| compound | space group | system | functional | remark | result |
|---|---|---|---|---|---|
| Y-substituted Pbca Hf$_{0.5}$Zr$_{0.5}$O$_2$ (antipolar orthorhombic), Y/(all cations) = 6.25%, compensating O vacancy site fraction = 1.56% | - | clamped to the polar phase's (001) plane at 0% biaxial strain, in its own lowest orientation, one quasi-random Hf15Zr15Y2O63 cell | r2SCAN | not checked against measurements | smallest pseudocubic lattice constant 5.067 Å; intermediate pseudocubic lattice parameter 5.095 Å; largest of the three pseudocubic cell lengths 5.278 Å |
| an O vacancy holding one H in amorphous In-Zn oxide (In:Zn = 1:1) | - | Fermi level at the conduction band minimum, against ½O2 and ½H2 | HSE06 | a learned potential made the glass; not checked against measurements | standard deviation of the site-dependent formation energy for the charge state q = +1 0.27 eV |
| Mo(110), with half a layer of O in threefold hollows (2×1) | - | reaction SiMe3(NMe2) → C5H14NSi* + H* (by C-H scission, on the surface's metal atoms; SiMe3(NMe2) = (dimethylamino)trimethylsilane), 1.12 nm² cell | r2SCAN+rVV10 | - | atoms-in-molecules (AIM) charge of the reacting C atom at the transition state 0.61 e; atoms-in-molecules (AIM) charge of the reacting H atom at the transition state -0.40 e |
| boron monoarsenide (BAs) | F-43m | Ge substituting for B at the (111) coherent twin boundary, a rotation twin, charge +1 | PBEsol on rescaled r2SCAN geometries (VASP) | not checked against measurements; uncertain by about 0.005 eV from the potential step across the fault | dopant segregation energy at the site closest to the fault plane, taken from the side of the polar fault with the lower dopant energy, negative values meaning segregation is favored -0.083 eV |